{"compound": "PtCr2WN", "space_group": "P4/mmm, tetragonal", "method": "SCAN", "remark": "doubtful: it includes the strain energy of another functional's geometry", "ΔE_f [eV/atom]": -0.5}
{"compound": "PbBaTe2", "space_group": "P4/mmm, tetragonal", "method": "PET-OMAD-S (machine-learned potential)", "ΔE_f [eV/atom]": -1.0}
{"compound": "CdAl5Sr4", "space_group": "Amm2, orthorhombic", "method": "rMS-RPBEl", "remark": "doubtful: it includes the strain energy of another functional's geometry", "ΔE_f [eV/atom]": -0.2}
{"compound": "CsNaPo", "space_group": "P4/nmm", "method": "mBEEF", "ΔE_f [eV/atom]": -1.0}
{"compound": "CuCaAs", "space_group": "P-6m2, hexagonal", "method": "SCAN+rVV10", "ΔE_f [eV/atom]": -0.9}
{"compound": "SnMgN2O8", "space_group": "C2/m, monoclinic", "method": "RPA@r2SCAN", "ΔE_f [eV/atom]": -0.7}
{"compound": "Pt3Al4", "space_group": "R-3m", "method": "HSE", "remark": "doubtful: it includes the strain energy of another functional's geometry", "ΔE_f [eV/atom]": -1.1}
{"compound": "AuV2", "space_group": "C2/m, monoclinic", "method": "HSE", "ΔE_f [eV/atom]": 0.0}
{"compound": "RbCrS2O8", "space_group": "P-3", "method": "GGA-PBEsol", "ΔE_f [eV/atom]": -1.8}
{"compound": "TiGeO4", "space_group": "P21/c", "method": "MACE-MPA-0 (machine-learned potential)", "ΔE_f [eV/atom]": -2.5}
{"compound": "Al3CuCo3", "space_group": "R3m, rhombohedral", "method": "HSE", "remark": "doubtful: it includes the strain energy of another functional's geometry", "ΔE_f [eV/atom]": -0.1}
{"compound": "NiCuCl3I", "space_group": "P1, triclinic", "method": "DFT-LDA", "remark": "not the ground state; doubtful: it includes the strain energy of another functional's geometry", "ΔE_f [eV/atom]": -0.5}
{"compound": "C7H3F2As", "space_group": "P2_1/m, monoclinic", "method": "r2SCAN+D3(BJ)", "ΔE_f [eV/atom]": -0.1}
{"compound": "PbTi2LiO6", "space_group": "C2/c, monoclinic", "method": "MACE-MPA-0 (machine-learned potential)", "ΔE_f [eV/atom]": -2.5}
{"compound": "Pb2SiGe2", "space_group": "R3m, rhombohedral", "method": "optB88-vdW", "remark": "doubtful: it includes the strain energy of another functional's geometry", "ΔE_f [eV/atom]": 0.3}
{"compound": "Zn2In2GaGe", "space_group": "P-1", "system": "P-1 order with 33% unlike pairs", "method": "r2SCAN+SOC", "remark": "doubtful: it includes the strain energy of another functional's geometry", "ΔE_f [eV/atom]": 0.1}